Compound; Symmetry; System; Functional; Remark; Result
Na3TlI4; Cmmm; -; TASK; -; "theoretical widest gap in the density of states around EF 4.921 eV; theoretical ε(lowest unoccupied) − ε(highest occupied) 4.921 eV"
Mo2Ru4CuAl; R-3m; -; GGA-PBEsol; without LO-TO splitting; highest phonon wavenumber at q = 0 (without LO–TO splitting) 346 1/cm
LiSiGeAs3; Cc; -; DFT-LDA; -; DOS near EF (about ±0.4 eV) 0.116 states/eV per atom
Ba3In3Ga2; P63/mmc, No. 194; neutral indium monovacancy, relative to the pure elements, supercell of 32 atoms; PET-OMAD-S (machine-learned potential); -; E_f 1.48 eV
MgCd2ZnSe4; P-42m, No. 111; neutral magnesium monovacancy, periodic cell with 32 atoms; DSH; doubtful; "total spin moment per cell 0.250 Bohr magnetons; maximum site-projected spin moment 0.041 Bohr magnetons"
In2Se; P-3m1; (10-11) surface, 8.9 Å film; DFT-LDA; doubtful: it includes the strain energy of another functional's geometry; surface energy γ 0.49 J/m²
Ba5Ag3; Fmmm, No. 69; copper incorporated on the silver sublattice (10-fold site), substituted fraction x = 1/12; HSE06 hybrid DFT; -; substitution energy 0.70 eV
Ti4WCo3(110) slab; P4/mmm, No. 123; film thickness 4.3 Å; r2SCAN meta-GGA; -; work function 4.11 eV
Ca4ZnSn2; R-3m; neutral H interstitial, 28-atom cell, from the pure elements; r2SCAN meta-GGA; -; E_f 0.37 eV
KUF6; R-3; -; HSE06 hybrid DFT; -; maximum site-projected spin moment 0.858 Bohr magnetons
Sc4Pd2Al; R-3m, No. 166; -; PET-OMat-S (machine-learned potential); without LO-TO splitting; highest phonon wavenumber at q = 0 (without LO–TO splitting) 276 1/cm
Ru2IrSi3(110) slab; P4/mmm, No. 123; film thickness 4.2 Å; HSE06 hybrid DFT; -; work function 4.96 eV
Y4ScSe7; Cm, No. 8; sulfur incorporated on the selenium sublattice (site 5 of 7), substituted fraction x = 1/21; PET-OMAD-S (machine-learned potential); -; substitution energy -0.38 eV
YSeO3F; P21/m; -; r²SCAN+D3(BJ)-ATM; -; volume 16.6 A^3/atom
BaSi2; P6/mmm, No. 191; neutral sulfur interstitial, in the barium-rich limit, using a cell of 36 atoms; HSE06 hybrid DFT; doubtful: it includes the strain energy of another functional's geometry; E_f 0.58 eV
Ir2ZnGa; Fm-3m, No. 225; tin incorporated on the gallium sublattice, substituted fraction x = 1/8; AM05; doubtful; DOS near EF (about ±0.4 eV) 0.281 states/eV per atom